Crystal & Case & Theory & Remark & Result \\
\hline
bare, unpassivated (0001) surface of the α polymorph of Al$_{2}$O$_{3}$ & O atom (bonded to C, and to Al of the surface) of intact adsorbed COS, 0.73 nm⁻² coverage & r2SCAN on r2SCAN+rVV10 geometries & - & atoms-in-molecules (AIM) charge on O in the ground state -1.28 e; Bader charge on core-ionised O, counting the hole's positive charge -0.75 e; core-hole-induced increase in the adsorbate's Bader electron count (overestimates CT) 0.27 \\
clean NiAl(110) surface & ordered monolayer of the phosphonic acid C4H11O3P (R-PO(OH)2 → RPO3* + H2, R = butyl), 3.46 molecules/nm², 2 per cell & rev-vdW-DF2 & the molecules pull a cation off the surface, and may etch it & tail gauche bond count 0 per cell; avg. no. of bonds to substrate 3.5 per molecule; mean molecule–substrate oxygen–aluminum bond distance 1.89 angstrom \\
reaction Cu(hfac)(cod)* → Cu(hfac)* + cod* on Al-terminated θ-CuAl2(001) precovered with 1.6 hfac per nm² & 1.83 nm² cell, cod: 1,5-cyclooctadiene, hfac: hexafluoroacetylacetonate & harmonic transition-state theory on RPBE//rev-vdW-DF2 & the surface itself rearranges; the layer rearranges into a higher form than its reference, and a lower one may exist; an adsorbed state may be short-lived; it may split as it lands; the barrier may be far too high, as the path may not begin at the reactant's lowest pose; may be too fast, as any rise to the separated fragments isn't counted; further bonds break past the saddle; the reactant is unbound in this method, so this means little & log10 of the forward rate constant in s⁻¹ at 200 °C 0.8; log10 of the forward rate constant in s⁻¹ at 300 °C 3.1; log10 of the forward rate constant in s⁻¹ at 400 °C 4.7 \\
adsorbed Ru monomer on ML 1T-PtSe$_{2}$ & - & HSE06+D3(BJ)//r2SCAN+rVV10 & the same calculation in r2SCAN+rVV10 missed its lab check on metal adatoms & adatom adsorption energy, E$_{ads}$ = E(slab+atom) − E(slab) − E(atom) -2.718 eV \\